Calculated properties

Q: What does WC give for Zn2CdGe3As6 in C2?
A: The volume is 23.9 Å³ per atom.